Calculated properties

According to r2SCAN, Nb4TeS5 [#8] (remark: doubtful: it includes the strain energy of another functional's geometry) has a formation energy referenced to the C2/m phases of Nb2Te3 and Nb2S3 of 73.36 meV/atom.

At the PBEsol level, Nb4Te5S [Cm] (remark: doubtful: the cell and its end members may not have kept one structure) shows a formation energy referenced to the C2/m phases of Nb2Te3 and Nb2S3 of 48.2 meV/atom.